LuPaPt2 (space group Pmc21) / r²SCAN / magnetic moment: 0.00 Bohr magnetons per atom
PtMgH$_6$ (space group #225) / r²SCAN / magnetic moment: 0.00 Bohr magnetons per atom
Cu$_3$Na$_2$KTe$_3$ (space group #187) / r²SCAN / magnetic moment: 0.00 Bohr magnetons per atom
IrLa (space group #221) / GGA-PBE / magnetic moment: 0.00 Bohr magnetons per atom
IrSc$_3$C$_4$ (space group #71) / r²SCAN / magnetic moment: 0.00 Bohr magnetons per atom
PtFeSb (space group #216) / GGA-PBE / magnetic moment: 0.00 Bohr magnetons per atom
TaNSe (space group #156) / r2SCAN+rVV10 / magnetic moment: 0.00 Bohr magnetons per atom
EuTl3 (space group Pm-3m) / GGA-PBE / magnetic moment: 0.00 Bohr magnetons per atom
FeCuI$_4$ (space group #121) / r2SCAN+rVV10 / magnetic moment: 0.00 Bohr magnetons per atom
EuNiSi3 (space group I4mm) / GGA-PBE / magnetic moment: 1.33 Bohr magnetons per atom
Mn$_3$Re (space group #223) / GGA-PBE / magnetic moment: 0.00 Bohr magnetons per atom
PdCr2Te4 (space group Fd-3m) / r²SCAN / magnetic moment: 0.79 Bohr magnetons per atom
Al$_3$CuLa (space group #107) / r²SCAN / magnetic moment: 0.00 Bohr magnetons per atom
GaLi$_2$BSe$_4$ (space group #82) / HSE / magnetic moment: 0.00 Bohr magnetons per atom
CoBeF$_6$ (space group #148) / r2SCAN+U / magnetic moment: 0.00 Bohr magnetons per atom
cobalt(II) metasilicate (CoSiO$_3$) (space group #4) / r2SCAN+U / magnetic moment: 0.00 Bohr magnetons per atom
Bi$_2$BaTe$_2$Se$_2$ (space group #166) / rev-vdW-DF2 / magnetic moment: 0.00 Bohr magnetons per atom
Mn$_3$K$_2$S$_4$ (space group #13) / GGA-PBE / magnetic moment: 0.00 Bohr magnetons per atom
ULuO$_4$ (space group #123) / GGA-PBEsol (remark: the magnetic order is undecided) / magnetic moment: 0.17 Bohr magnetons per atom
PdK$_2$Br$_2$F$_2$ (space group #25) / r2SCAN+rVV10 / magnetic moment: 0.00 Bohr magnetons per atom
manganese tetrathiomolybdate (MnMoS$_4$) (space group #82) / GGA-PBE / magnetic moment: 0.00 Bohr magnetons per atom
CuPaSi (space group #194) / r²SCAN / magnetic moment: 0.00 Bohr magnetons per atom
CaAg$_2$SiS$_4$ (space group #121) / r2SCAN+rVV10 / magnetic moment: 0.00 Bohr magnetons per atom
Rb2Ba2U2O9 (space group C2) / r²SCAN / magnetic moment: 0.00 Bohr magnetons per atom